First-principles data

DFT-PBEsol predicts that the band of the rock of CH3 bonded to Si (the highest in wavenumber of 3 such; one mode per cell) at the reacting site after the step O-H* + HfCl4 → O-HfCl3* + HCl on SiO2(101) (α-cristobalite) terminated by 2.4 OH and 2.4 trimethylsilyloxy groups per nm² (1.6 nm² cell) (remark: not checked against measurements; one of several forms of this termination; the product may have lower forms) has an infrared intensity per cell for polarization perpendicular to the surface of 9.3 km/mol.